Calculated properties

La2IrPd [P4/mmm]
functional: PET-OMAD-S (machine-learned potential)
lowest zone-center optical phonon frequency (negative if imaginary): 40.91 cm-1

Sc2BiO2 [I4/mmm]
functional: MACE-MPA-0 (machine-learned potential)
remark: without LO-TO splitting
maximum zone-center phonon frequency (no LO-TO splitting): 571 cm-1